According to SevenNet-0 (machine-learned potential), the (110) face of D03 Fe3Ga (thickness t = 6.0 Å) has a surface energy of 1.73 J/m2.

According to DFT (LDA), the (110) face of elpasolite-type Cs2AgInF6 (thickness t = 9.6 Å) (remark: doubtful: it includes the strain energy of another functional's geometry) has a surface energy of 0.44 J/m2.

At the DFT-r2SCAN level, CSi2 in C2/m shows a density of states within about 0.4 eV of the Fermi level of 0.162 states/eV per atom.

According to DFT-PBE, In(Hf) in a sheet of HfTiS2Se2 (In doping level: 16.7%) has a density of states within about 0.4 eV of the Fermi level of 0.155 states/eV per atom.